Simulation summary

DFT (r2SCAN) predicts that antifluorite Rh$_{2}$P (remark: not checked against measurements) has a resistivity–mean free path product, constant-λ approximation of 9.59 ×10⁻¹⁶ Ω m². LAK gives hexagonal WC (space group P-6m2) (remark: not checked against measurements) a ρ₀λ product along a (constant mean free path approximation) of 36.3 ×10⁻¹⁶ Ω m², a c-axis ρ₀λ figure of merit in the constant-mean-free-path approximation of 36.7 ×10⁻¹⁶ Ω m² and a direction-averaged ρ₀λ product (constant mean free path approximation) of 36.5 ×10⁻¹⁶ Ω m². DFT (PBEsol) predicts that C1 Pb1 Sc3 (space group Pm-3m) (relaxed using the r2SCAN functional) has a resistivity–mean free path product, constant-λ approximation of 20.3 ×10⁻¹⁶ Ω m². r²SCAN + SOC gives full-Heusler YPd$_{2}$Sn (relaxed using the r2SCAN functional) (remark: the lattice has imaginary phonons at 295 K in one or more functionals) a resistivity–mean free path product, constant-λ approximation of 14.4 ×10⁻¹⁶ Ω m².